We ran PBEsol on CsCl-type TiRh and found that its density of states within about 0.2 eV of the Fermi level is 1.381 states/eV per atom and its mean Fermi velocity is 3.503 10⁵ m/s. When a sheet of HfSnSe2Te2 is calculated with PBE, the density of states within about 0.2 eV of the Fermi level is 0.184 states/eV per atom. We ran PBEsol on SrRu₂As₂ (space group #139) (-2% uniaxial strain along [100]) and found that its density of states within about 0.2 eV of the Fermi level is 0.362 states/eV per atom, its energy relative to the unstrained cell is 3.647 meV/atom and its uniaxial stress, positive in tension is -2.850 GPa. We ran revTPSS on RuRh (space group #5) (+1% biaxial strain in the (010) plane) and found that its density of states within about 0.2 eV of the Fermi level is 0.994 states/eV per atom. When FeCo₃ (space group #221) is calculated with PBEsol (remark: doubtful), the density of states within about 0.2 eV of the Fermi level is 1.110 states/eV per atom, the spin polarisation near the Fermi level is -54.45 %, the elastic constant C11 is 291.0 GPa, the elastic constant C12 is 186.7 GPa, the Poisson's ratio (Hill average) is 0.308 and the longitudinal speed of sound in a polycrystal is 6.204 km/s. When MnFe2Ni3 (space group P2/m) (+3% biaxial strain in the (001) plane) is calculated with r2SCAN, the density of states within about 0.2 eV of the Fermi level is 0.579 states/eV per atom, the spin polarisation near the Fermi level is -51.33 % and the largest spin moment on one atom is 3.682 μB. We ran PBEsol on Ni4AuCuSn2 (space group Amm2) (-0.5% uniaxial strain along [100]) and found that its density of states within about 0.2 eV of the Fermi level is 0.582 states/eV per atom, its energy relative to the unstrained cell is 0.107 meV/atom and its uniaxial stress, positive in tension is -0.596 GPa. When La2RuAlO6 (space group C2/m) is calculated with RPBE, the density of states within about 0.2 eV of the Fermi level is 0.458 states/eV per atom, the spin polarisation near the Fermi level is -94.39 % and the largest spin moment on one atom is 0.711 μB. We ran LDA (VWN) on Zn2Ge2C3 (space group R3m) and found that its density of states within about 0.2 eV of the Fermi level is 0.160 states/eV per atom. When PtNiCu₂Al₄ (space group #47) (-3% biaxial strain in the (001) plane) is calculated with LDA, the density of states within about 0.2 eV of the Fermi level is 0.271 states/eV per atom. We ran r2SCAN+D3(BJ)-ATM on L12 LiAl₃ (+6.75% shear strain between [001] and [110]) and found that its density of states within about 0.2 eV of the Fermi level is 0.296 states/eV per atom, its energy relative to the unstrained cell is 12.31 meV/atom and its shear stress is 3.504 GPa. We ran r2SCAN on W2Mo3 (space group C2/m) (+2% uniaxial strain along [001]) and found that its density of states within about 0.2 eV of the Fermi level is 0.504 states/eV per atom, its energy relative to the unstrained cell is 5.805 meV/atom and its uniaxial stress, positive in tension is 5.919 GPa. We ran r2SCAN on titanium(III) oxide chloride (TiOCl) (space group #59) (+3% biaxial strain in the (001) plane) and found that its density of states within about 0.2 eV of the Fermi level is 0.528 states/eV per atom. When PtNiAl₂ (space group #31) (-3% biaxial strain in the (100) plane) is calculated with AM05, the density of states within about 0.2 eV of the Fermi level is 0.329 states/eV per atom. When WPCl (space group #187) (at 1 GPa) is calculated with PBE+D3(BJ), the density of states within about 0.2 eV of the Fermi level is 0.635 states/eV per atom. We ran PBE+D3(BJ) on VPt₂Se₄Te₂ (space group #164) (at 2 GPa) and found that its density of states within about 0.2 eV of the Fermi level is 0.484 states/eV per atom, its spin polarisation near the Fermi level is 67.80 % and its largest spin moment on one atom is 1.657 μB.